Formula  Case  Method  Remark  ETS − EIS without zero-point energy [eV]
oxygen in-diffusion at Ru(10-10)  1.4 O atoms/nm², from its most stable site up to 2.15 Å deep to that 2.15 to 4.3 Å deep  RPBE on rescaled rev-vdW-DF2 geometries  not checked against measurements; not the effective barrier, as the route passes a lower minimum that would trap the atom  1.73
outward diffusion of F at the Si-terminated C49-TiSi2(021) surface  axes a < c < b, the most weakly bound atom of an adsorbed layer of 9.8 F atoms/nm² (8 per cell), with the others left on the surface, from its most stable site 2.37 to 4.73 Å deep to that up to 2.37 Å deep  RPBE on rescaled rev-vdW-DF2 geometries  not checked against measurements; the real surface would probably be partly covered by its own adatoms; a lower minimum on the inner side makes the barrier from there higher; the saddle leads to a state with a displaced host atom; not the effective barrier, as the route passes a lower minimum that would trap the atom  -0.01